First-principles data

subsurface interstitial C under the Si-terminated CoSi2(111) surface, 2.0 C atoms/nm², most stable site 2.58 to 5.16 Å deep | rev-vdW-DF2 (remark: a whole plane shifted sideways, so it may depend on the slab's size; metastable, as a structure with a displaced host atom lies lower) | maximum displacement of the host atoms: 0.62 Å | host-lattice strain energy: 1.27 eV
H absorbed interstitially just under the (100) surface of Cu, H areal density 1.7 nm⁻², energetically preferred site between 2.15 and 4.3 Å deep | rev-vdW-DF2 | maximum displacement of the host atoms: 0.08 Å | host-lattice strain energy: 0.07 eV
the transition state for diffusion of C into the Ta(110) surface, 1.6 C atoms/nm², between its most stable site on the surface and that up to 2.15 Å deep | rev-vdW-DF2 | maximum displacement of the host atoms: 0.36 Å | host-lattice strain energy: 0.81 eV
H in-diffusion saddle point at the (110)-oriented W surface, 1.8 H atoms per nm², between the lowest-energy site up to 2.15 Å below the surface and the lowest-energy site 2.15–4.3 Å below it | rev-vdW-DF2 | maximum displacement of the host atoms: 0.11 Å | host-lattice strain energy: 0.29 eV
transition state for diffusion of S into the Si-terminated tetragonal MoSi2(112) surface, S areal density 1.2 nm⁻², path endpoints: lowest-energy sites on the surface and up to 2.15 Å below it | rev-vdW-DF2 (remark: the saddle leads to a state with a displaced host atom) | maximum displacement of the host atoms: 1.11 Å | host-lattice strain energy: 4.98 eV